Computed values

HfTi5C3 in C2/m by r2SCAN => elastic constant (C44) 92.6 GPa, elastic constant (C55) 133 GPa, elastic constant (C66) 93.3 GPa, elastic constant (C15) -3.2 GPa, elastic constant (C25) 12.6 GPa, elastic constant (C35) 5.1 GPa
rhombohedral BaAg₂Au intermetallic in R3m, #160 by r2SCAN => elastic constant (C11) 92.7 GPa, elastic constant (C12) 45.5 GPa, elastic constant (C13) 27.1 GPa, elastic constant (C33) 65.1 GPa, elastic constant (C44) 16.7 GPa, elastic constant (C14) 7.9 GPa
rhombohedral NiGeO₃ in R3̄, #148 by r2SCAN+U => elastic constant (C11) 398 GPa, elastic constant (C12) 164 GPa, elastic constant (C13) 126 GPa, elastic constant (C33) 331 GPa, elastic constant (C44) 93.4 GPa, elastic constant (C14) 4.5 GPa
RhPtSn2 in Pmc21 by r2SCAN => elastic constant (C11) 160 GPa, elastic constant (C12) 83.9 GPa, elastic constant (C13) 137 GPa, elastic constant (C22) 120 GPa, elastic constant (C23) 125 GPa, elastic constant (C33) 231 GPa
monoclinic ScAu₈Zn₂ intermetallic in C2/m, #12 by r2SCAN => elastic constant (C46) 6.5 GPa
monoclinic Sc₆CO₃N₂ in C2/m, #12 by r2SCAN => elastic constant (C46) -1.3 GPa
pentahydrite (MgSO₄·5H₂O) by r2SCAN+rVV10 => elastic constant (C44) 17.6 GPa, elastic constant (C55) 24.1 GPa, elastic constant (C66) 21.6 GPa, elastic constant (C14) -0.2 GPa, elastic constant (C15) 0.5 GPa, elastic constant (C16) 2.3 GPa
orthorhombic SrAgAuZn₂ intermetallic in Imm2, #44 by r2SCAN => elastic constant (C11) 79.8 GPa, elastic constant (C12) 46.9 GPa, elastic constant (C13) 61.1 GPa, elastic constant (C22) 78.9 GPa, elastic constant (C23) 61.5 GPa, elastic constant (C33) 92.1 GPa
trigonal CdAs₂O₆ in P3̄1m, #162 by r2SCAN => elastic constant (C11) 349 GPa, elastic constant (C12) 149 GPa, elastic constant (C13) 76.6 GPa, elastic constant (C33) 178 GPa, elastic constant (C44) 44.6 GPa, elastic constant (C15) 11.2 GPa
orthorhombic Ca₃LaTe₄ (calcium lanthanum telluride) in Cmmm, #65 by r2SCAN+rVV10 => elastic constant (C44) 18.5 GPa, elastic constant (C55) 49.6 GPa, elastic constant (C66) 18.6 GPa
CuAu-ordered CuAlSe2 in P-4m2 by r2SCAN+rVV10 => elastic constant (C11) 118 GPa, elastic constant (C12) 15.6 GPa, elastic constant (C13) 14.8 GPa, elastic constant (C33) 25.2 GPa, elastic constant (C44) 13.7 GPa, elastic constant (C66) 10.8 GPa
tetragonal VPt₆Sb (vanadium platinum antimonide) in P4/mmm, #123 by r2SCAN => elastic constant (C11) 289 GPa, elastic constant (C12) 181 GPa, elastic constant (C13) 186 GPa, elastic constant (C33) 282 GPa, elastic constant (C44) 55.8 GPa, elastic constant (C66) 84.7 GPa